{"compound": "amorphous ternary oxide containing gallium and zinc in a mole ratio of 5 to 1", "system": "Ga atom (bonded to 6 O; 3.53 Å from the defect) at an O vacancy (charge 0; the missing O was bonded to 3 Ga and 1 Zn; nearest metals Ga at 1.6 Å, Ga at 1.8 Å, Ga at 2.1 Å, Zn at 2.7 Å and Ga at 3.5 Å)", "method": "HSE06 on r2SCAN geometries", "remark": "such values missed their lab check; a learned potential made the glass", "quadrupole coupling C_Q of ⁷¹Ga [MHz]": 14.0}
{"compound": "amorphous ternary oxide containing indium and gallium in a mole ratio of 3 to 1", "system": "In atom (bonded to 5 O; to 6 O without the defect; 2.72 Å from the defect) at interstitial H (charge -1; as a hydroxyl; nearest metals Ga at 2.3 Å, In at 2.7 Å, In at 2.8 Å, In at 2.9 Å and In at 3.1 Å)", "method": "LAK on r2SCAN geometries", "remark": "such values missed their lab check, which had only other elements; a learned potential made the glass; metals trap two of the electrons, and in HSE06 such forms are almost never as stable as charge +1; includes a lasting rearrangement of the glass", "quadrupole coupling C_Q of ¹¹⁵In [MHz]": 222}
{"compound": "hexagonal La2O3", "system": "Ni-on-La substitution, net spin 6 μB at charge +3 and 5 μB at charge +2", "method": "r²SCAN", "remark": "the same atoms are lower as another defect; the spin is unsure; one charge would lose its carrier to a band; such values missed their lab check", "effective phonon energy (charge +3, along the +3/+2 configuration coordinate) [meV]": 11, "relaxation energy (charge +2, from the geometry of charge +3) [eV]": 0.67, "Huang Rhys factor (charge +2, from the geometry of charge +3)": 34, "effective phonon energy (charge +2, along the +3/+2 configuration coordinate) [meV]": 13, "emission width at 0 K (electron capture at charge +3) [eV]": 0.34}
{"compound": "amorphous In2O3", "system": "In atom (with a share of the trapped electrons; neighbours O at 2.14, 2.17, 2.19, 2.21 and 2.32 Å; nearest metal In at 3.00 Å; 2.94 Å from the defect) at interstitial H (charge -1; as a hydroxyl; nearest metals In at 2.3 Å, In at 2.6 Å, In at 2.7 Å, In at 2.9 Å and In at 3.0 Å)", "method": "LAK on r2SCAN geometries", "remark": "such values missed their lab check, which had only other elements; a learned potential made the glass; metals trap two of the electrons, and in HSE06 such forms are almost never as stable as charge +1; includes a lasting rearrangement of the glass", "quadrupole coupling C_Q of ¹¹⁵In [MHz]": -153, "field-gradient asymmetry η": 0.77}
{"compound": "SiH3OC(CF3)(CHC(CF3)(O)) adsorbate on Rh(100)", "method": "RPBE//rev-vdW-DF2", "remark": "the same calculation in rev-vdW-DF2 missed its lab check; some starts fell apart, so it may be short-lived", "adsorption energy (negative if bound) [eV]": -0.40, "formation energy (against H2O(g), CH4(g), SiH4(g), HF(g) and H2(g)) [eV]": 10.91}
{"compound": "wurtzite GaN", "space_group": "P63mc", "system": "Co on Ga's site, charge +2, no free-carrier scattering, 1e20 defects/cm³, 300 K, relaxation-time approximation", "method": "PBEsol (partly with r2SCAN force constants) + T-matrix and Boltzmann transport", "remark": "the same calculation in r2SCAN missed its lab check on dopants that give free carriers; the defect's scattering is probably a little low; the change in the bonds probably reaches beyond the atoms calculated; from a small supercell, whose images affect the defect strongly", "phonon frequency (below which 50% of the heat is carried) [THz]": 2.2, "phonon mean free path (below which 50% of the heat is carried) [nm]": 840}
{"compound": "reaction Ru(cymene)(chd)* → Ru(cymene)* + chd* on Ru(0001) precovered with 5.0 O per nm²", "system": "1.59 nm² cell, chd: 1,3-cyclohexadiene, cymene: p-cymene", "method": "RPBE//rev-vdW-DF2", "remark": "the barrier may be too high, as the path starts above the reactants' lowest state; the path may rise further; only an estimate, as no saddle converged; the reactant is unbound in this method, so this means little", "activation barrier from the adsorbed reactant [eV]": 2.24}
{"compound": "bare Pd(111)", "system": "Si atom (in Cl3Si; bonded to 3 Cl, and to 3 Pd of the surface) of reacted SiCl4 (split into Cl3Si (on Pd) and Cl (on Pd)), coverage 0.95 per nm²", "method": "RPBE ΔSCF on r2SCAN+rVV10 geometries", "remark": "its lab check passed, but had no case like this; other products may be lower", "core-level Si 2p3/2 binding energy (from the Fermi level, calibrated to one measured line) [eV]": 101.04}
{"compound": "rearranged amorphous Al2O3 with OH, then modified by adding 3.6 HCl per nm²", "system": "recoil ejection of AlCl(OH2) from the surface, kick along the outward normal to the group AlCl(OH2) as a whole, which has 3 Al-O bonds to the surface and whose Al lies 1.47 Å below the highest atom, 1.11 nm² cell at 0 K", "method": "r²SCAN", "remark": "a learned potential made the glass", "mean Bader charge of the O bonded to it (before the kick) [e]": -1.61}
{"compound": "zinc-blende GaAs", "space_group": "F-43m", "system": "S on As's site next to a vacancy of Ga, charge -1, spin 1/2, about Cs symmetry, nucleus: Ga with 4 As at 2.44 to 2.47 Å, 2.44 Å from the atom with the most spin, mean of 2 alike", "method": "HSE", "remark": "the isotropic part lacks core polarization", "isotropic ⁶⁹Ga hyperfine coupling a [MHz]": -35.1, "axial ⁶⁹Ga hyperfine coupling b (A∥ = a + 2b) [MHz]": 1.95}
{"compound": "atomic fluorine adsorbed as a layer on Al/Ru-terminated RuAl(110)", "system": "1.01 nm² cell", "method": "optB88-vdW//rev-vdW-DF2", "remark": "not checked against measurements; at best metastable in rev-vdW-DF2", "mean formation energy per adsorbate (11.8 per nm², against F2(g)) [eV]": -3.57}
{"compound": "amorphous ternary oxide containing indium and gallium in a mole ratio of 1 to 5", "system": "Ga atom (with a share of the trapped electrons; neighbours O at 1.86, 1.88 and 1.91 Å; nearest metal Ga at 2.38 Å; 1.92 Å from the defect) at an O vacancy holding one H (charge -1; as H on metal; the missing O was bonded to 3 Ga; nearest metals Ga at 1.4 Å, Ga at 1.9 Å, Ga at 2.0 Å, Ga at 3.2 Å and Ga at 3.5 Å)", "method": "HSE06 on r2SCAN geometries", "remark": "such values missed their lab check; a learned potential made the glass; metals trap two of the electrons, and in HSE06 such forms are almost never as stable as charge +1", "quadrupole coupling C_Q of ⁷¹Ga [MHz]": -30.6, "field-gradient asymmetry η": 0.50}
{"compound": "uncovered (110) face of tungsten", "system": "surface W atom (bonded to 10 W, and to Ti and I of the adsorbate; level with the adsorbate-free surface's top heavy atom; one of 4 alike) beside reacted TiI4 (split into I3Ti (on W) and I (on W)), coverage 0.88 per nm²", "method": "r2SCAN on r2SCAN+rVV10 geometries", "remark": "other products may be lower", "Bader charge of W (ground state) [e]": -0.08, "Bader charge of W (with the core hole, counting its charge) [e]": -0.68, "range of the initial-state W 4f7/2 shifts over the like atoms (highest less lowest) [eV]": 0.29}
{"compound": "H2* → 2 H* on the (111) facet of NiSi2, Si-terminated and precovered with 13.0 Ni per nm²", "system": "1.15 nm² cell", "method": "rev-vdW-DF2", "remark": "this method missed its lab check on clean surfaces' barriers", "activation barrier from the adsorbed reactant [eV]": 0.49, "reverse activation barrier from the separately adsorbed products [eV]": 0.24, "energy of the transition state relative to the gas-phase reactant [eV]": -0.02}
{"compound": "Si", "system": "pair made of substitutional In and substitutional Au, charge 0, spin 1, about C3v symmetry, nucleus: Si with 4 Si at 2.35 to 2.36 Å, 5.93 Å from the atom with the most spin, mean of 6 alike", "method": "PBEsol on HSE06 geometries", "remark": "the ground state is unsure", "net spin on the atom (in its Voronoi cell) [electrons]": 0.028}
{"compound": "missing oxygen atom in amorphous Al-Sn-Zn oxide with Al, Sn and Zn in the atomic ratio 1:2:4", "system": "mean over sites", "method": "HISS", "remark": "a learned potential made the glass; not checked against measurements; in r2SCAN it would probably ionise first at most sites; a larger cell would probably lower r2SCAN's barrier at some sites", "lowest single-hop barrier (charge 0, the vacancy moves) [eV]": 1.81}
{"compound": "diamond-cubic Ge", "space_group": "Fd-3m", "system": "Al on Ge's site next to N on Ge's site, net spin 1 μB at charge -1 and 0 μB at charge -2", "method": "HISS", "remark": "one charge is never the lowest (negative U); this method missed its lab check", "transition level above valence band (-1/-2) [eV]": 0.74, "transition level below conduction band (-1/-2) [eV]": 0.32}
{"compound": "In atom dissolved interstitially in amorphous CaMgSi2O6", "system": "Fermi level at mid-gap", "method": "r2SCAN+rVV10 on r2SCAN geometries", "remark": "not checked against measurements; a learned potential made the glass", "most stable charge state [e]": 1}
{"compound": "amorphous ternary oxide containing indium and gallium in a mole ratio of 2 to 1", "system": "O atom (bonded to 3 In and 1 Ga; 2.94 Å from the defect) at an O vacancy with one H 2.6 Å away (charge -1; as H on metal; the missing O was bonded to 3 In and 1 Ga; the metals nearest to the vacant site are In at 1.7 Å, Ga at 2.2 Å, In at 2.2 Å, Ga at 2.5 Å and Ga at 3.5 Å)", "method": "r²SCAN", "remark": "not checked against measurements; a learned potential made the glass; metals trap two of the electrons, and in HSE06 such forms are almost never as stable as charge +1; without the cell's charged background, about 0.2 eV higher per unit of positive charge; with the core hole its sign may differ", "initial-state O 1s binding-energy shift (relative to its element's mean in the defect-free film) [eV]": 0.15, "initial-state O 1s binding-energy shift (relative to the same atom without the defect) [eV]": -0.18}
{"compound": "amorphous In-Ga-Zn oxide (In:Ga:Zn = 3:2:1)", "system": "In atom (bonded to 6 O at 2.08 to 2.31 Å), defect-free, quenched sample 5", "method": "HSE06 on r2SCAN geometries", "remark": "such values missed their lab check, which had only other elements; a learned potential made the glass", "quadrupole coupling C_Q of ¹¹⁵In [MHz]": 243}
{"compound": "amorphous ternary oxide containing indium and zinc in a mole ratio of 2 to 1", "system": "In atom (bonded to 5 O; to 6 O without the defect; 2.46 Å from the defect) at an O vacancy (charge 0; the missing O was bonded to 4 In; nearest metals In at 1.7 Å, In at 2.4 Å, In at 2.5 Å, In at 2.8 Å and Zn at 3.7 Å)", "method": "LAK on r2SCAN geometries", "remark": "such values missed their lab check, which had only other elements; a learned potential made the glass; includes a lasting rearrangement of the glass", "quadrupole coupling C_Q of ¹¹⁵In [MHz]": 282}
{"compound": "the aqueous conversion of [Zn(C3H4N2)2(OH)(H2O)2]⁺ (trigonal bipyramidal, singlet, ligand bound by 2 ring N, protonated at ring N ×2) to [Zn(C3H4N2)2(OH)(H2O)]⁺ (tetrahedral, singlet, ligand bound by 2 ring N, protonated at ring N ×2)", "system": "balanced by liquid water; ligand, in any protonation state: pyrazole", "method": "PBE0-D3(BJ)/SMD//B3LYP-D4 with no outer waters", "remark": "not checked against measurements", "standard Gibbs energy change at 25 °C [kJ/mol]": -9.1}
{"compound": "ScAl", "space_group": "Pm-3m, no. 221", "system": "interstitial S diffusion, under 1 bar of S2, as if the solution stayed dilute and no compound formed", "method": "r2SCAN+rVV10 + harmonic transition-state theory on rescaled r2SCAN geometries and vibrations", "remark": "not checked against measurements; the whole cell distorts at a saddle, so it may depend much on the cell's size; beyond the dilute limit, so only a formal value", "log10 of the permeability in atoms/(m s) (100 °C)": 18.7, "log10 of the permeability in atoms/(m s) (400 °C)": 18.2, "log10 of the permeability in atoms/(m s) (800 °C)": 18.1}
{"compound": "otherwise clean Al0.5Ga0.5N(10-10)", "system": "reaction CH3* + H* → CH4(g) (recombinative desorption) at two bonded surface atoms (Ga-CH3 and N-H), 1.27 nm² cell", "method": "HSE06-D3(BJ)//r2SCAN+rVV10", "remark": "r2SCAN+rVV10 missed its lab check on barriers; one random arrangement of the alloy", "activation barrier [eV]": 2.42, "reverse barrier (from the adsorbed products) [eV]": 1.01}
{"compound": "hydroxylated rutile SnO2(110), with 4.7 terminal OH and 4.7 bridging OH per nm²", "system": "reaction O-Sn(NMe2)3* + O → O-Sn(NMe2)2(NMeCH2)* + OH (hydrogen abstraction by a radical; following O-H* + Sn(NMe2)4 → O-Sn(NMe2)3* + HNMe2; the grafted Sn is bonded to one O and one OH of the surface), 1.29 nm² cell", "method": "RPBE//r2SCAN+rVV10", "remark": "not checked against measurements; sensitive to the slab's thickness; the starting surface has a lower form", "reaction energy (from the separated reactants to the separated products) [eV]": -2.71}
{"compound": "the aqueous oxidation of the Si-Si bond of SiH2(NH2)-SiH3 (a cluster model of silicon-rich nitride) by H2O2", "system": "3 further explicit waters, etchant at 1 mol/L, multistep oxidation", "method": "LC-ωPBE-D3(BJ)/SMD//B3LYP-D4", "remark": "this method missed its lab check; no saddle was found, so a constrained structure stands in for it", "Gibbs energy of the first transition state relative to the separated reactants (Si-O forms, 25 °C) [kJ/mol]": 59.1}
{"compound": "Al–Cl bond cleavage in Al(CH3CH(CH2)CH3)2Cl* to give Al(CH3CH(CH2)CH3)2* and Cl* on the Al-terminated (10-11) surface of Ni2Al3", "method": "harmonic transition-state theory on optB88-vdW//rev-vdW-DF2", "remark": "the same calculation in rev-vdW-DF2 missed its lab check on barriers", "log10 of the forward rate constant in s⁻¹ (200 °C)": 8.8, "log10 of the forward rate constant in s⁻¹ (300 °C)": 9.4, "log10 of the forward rate constant in s⁻¹ (400 °C)": 9.9, "log10 of the backward rate constant in s⁻¹ (300 °C, per site at unit coverages)": 8.6, "log10 of the reaction probability per collision from the gas (300 °C)": 0.0}
{"compound": "the aqueous cleavage of the Si-Si bond of SiH(SiH3)F-SiH3 (a cluster model of silicon) by water (helped by NH3)", "system": "3 further explicit waters, etchant at 1 mol/L, an alternative to the lowest path found, associative path", "method": "LC-ωPBE-D3(BJ)/SMD//B3LYP-D4", "remark": "this method missed its lab check", "Gibbs energy barrier at 25 °C (largest rise from the reactants or any minimum reached first) [kJ/mol]": 59.7}
{"compound": "O_i in the interfacial region of Si2N2O on Si(001)", "system": "1.8 Å into the Si from interface 2, bonded to 2 Si at charge 0, bonded to 2 Si at charge -2", "method": "TASK", "remark": "one site in one model; a metastable level in HSE06; the same calculation in HSE06 missed its lab check", "transition level above valence band of Si (-1/-2) [eV]": 0.50}
{"compound": "chlorine transfer to the surface (Si2Cl6* → SiCl2SiCl3* + Cl*) on tetragonal MoSi2(112) with Si termination and an initial Si adatom density of 16.9 nm⁻²", "system": "1.24 nm² cell", "method": "r2SCAN+rVV10//rev-vdW-DF2", "remark": "the same calculation in rev-vdW-DF2 missed its lab check on clean surfaces' barriers; the layer has a lower arrangement that the search missed; the surface itself rearranges; counts from the reactant's rearranged layer; DFT didn't follow the whole path", "energy of the transition state relative to the gas-phase reactant [eV]": -0.43}
{"compound": "bilayer of BiTeBr (Te-Bi-Br from the bottom) on BiTeBr (Br-Bi-Te from the bottom) sliding from AcB CaB to AcB AbC stacking", "system": "sites lettered from the bottom, anions in capitals", "method": "optB86b-vdW", "remark": "not checked against measurements; sensitive to the choice of valence shells", "energy of a shear domain wall (Frenkel-Kontorova model) [eV/nm]": 0.562, "energy of a tensile domain wall (Frenkel-Kontorova model) [eV/nm]": 0.930, "width of a tensile domain wall (Frenkel-Kontorova model) [nm]": 4.08}
{"compound": "HfO2 in the monoclinic P21/c phase, Al substituting on 6.25% of cation sites and H on 3.12% of anion sites", "system": "stress-free, one quasi-random Hf30Al2O62H2 cell", "method": "r2SCAN+rVV10", "effective coordination number of Al": 5.3, "mean bond length of Al [Å]": 1.935, "effective coordination number of Hf": 6.7, "mean bond length of Hf [Å]": 2.119, "effective coordination number of O": 3.4, "mean bond length of O [Å]": 2.109}